When trigonal ordered Hg0.5Zn0.5Se (P3m1) is calculated with mBJ, the hole effective mass m_h* harmonically averaged over directions is 0.321 m0.
We ran PBE+D3(BJ) on monoclinic BiSb3Te6 (Cm) (+2% biaxial strain in the (100) plane) and found that its cell length a is 14.96 Å, its b is 4.344 Å, its cell length c is 9.864 Å, its density is 6.981 g/cm^3, its mean distance to the closest neighbouring atom is 2.913 Å and its minimum distance from Sb to its nearest neighbors is 2.869 Å.